DFT results

Within PBE0-D3(BJ), the gas-phase reaction ZnCl(NHiPr) → ZnCl + NHiPr is found to have a Zn-L bond length in the reactant (L = leaving ligand, bound through N) of 1.800 Å, a total WMBO to the leaving ligand of 0.58, a relaxed force constant of the dissociating bond of 299 N/m, a QTAIM charge of the leaving ligand in the reactant of -0.48 e and a non-ZPE-corrected dissociation energy to fragments in their unrelaxed geometries of 317 kJ mol⁻¹. Within DFT-PBEsol, the band of the Si-O stretch of O bonded to two Si (mixed with the O-Si stretch of SiH3 bonded to O; umbrella of SiH3 bonded to O; one mode per cell) at the reacting site before the step O-H* + O-SiH3* → (O)2SiH2* + H2 (earlier: SiH3(NiPr2) binds at O-H and loses NiPr2 as HNiPr2) on amorphous SiO2 with 4.1 OH per nm² (1.5 nm² cell) (remark: not checked against measurements; one small patch, and a learned potential made the glass) is found to have an infrared intensity per cell for polarization perpendicular to the surface of 73 km/mol. the reaction AlH(CH3)2* + CuI* → AlH(CH3)2I* + Cu* on Al-terminated θ-CuAl2(001) was studied in harmonic transition-state theory on r2SCAN+rVV10//rev-vdW-DF2 (remark: the same calculation in rev-vdW-DF2 missed its lab check on barriers; the surface itself rearranges), where its base-10 logarithm of the per-site forward rate constant in s⁻¹ at 200 °C and unit coverages equals 5.4, its base-10 logarithm of the per-site forward rate constant in s⁻¹ at 300 °C and unit coverages equals 6.6, its base-10 logarithm of the per-site forward rate constant in s⁻¹ at 400 °C and unit coverages equals 7.3 and its lg(k_rev/s⁻¹) at 300 °C, site-normalised, unit coverages equals 9.0. Within transition-state theory on rev-vdW-DF2, a single Pt adatom on bare TiN(111), ending in Ti (remark: the same calculation in r2SCAN+rVV10 missed its lab check on barriers; the program warned about an electronic state) is found to have a single-path hopping rate in the most favourable direction at 25 °C of 6.4e+07 s⁻¹, a single-path hopping rate in the most favourable direction at 100 °C of 4.8e+08 s⁻¹, a single-path hopping rate in the most favourable direction at 250 °C of 4.8e+09 s⁻¹ and a single-path hopping rate in the most favourable direction at 400 °C of 1.7e+10 s⁻¹. Within r2SCAN+rVV10, a freestanding nanosheet of polar Pmn2_1-phase HfO2 with (011) faces and 2 cation layers (hkl for a 3.4 × 5.1 × 3.8 Å cell, adsorbate-free, P+ and P− faces assigned as cut) (remark: not checked against measurements; the film left that phase as it relaxed, and what it became depends on the search) is found to have an average bond length in cation layer 1 from the positive polar surface of 2.107 Å and an average bond length in cation layer 2 from the positive polar surface of 2.107 Å. Within CCSD(T)//PBE0-D3(BJ), the gas-phase reaction PH2Ph → PH + C6H6 (remark: not checked against measurements; a structure keeps a stray imaginary mode; a large T1 diagnostic; the products need a change of spin) is found to have a one-step enthalpic barrier at 298 K of 245.2 kJ mol⁻¹. Within DFT (r2SCAN), H interstitial in low-density amorphous InGaZnO4 (5.53 g/cm³) (-1 charge state, H–Ga bond length 1.56 Å, shortest H···O distance 2.28 Å) (remark: a learned potential made the glass; this method's wavenumbers just missed their lab check) is found to have a highest hydrogen mode frequency, harmonic of 1954 cm^-1 and a QB(H) of -0.44 e. Within ωB97M-V//ωB97X-D3(BJ), the reaction SeF2(g) + e⁻ → SeF⁺(g) + F⁻(g) + e⁻ (remark: not checked against measurements) is found to have a reaction threshold energy from thermochemistry at 0 K of 10.00 eV.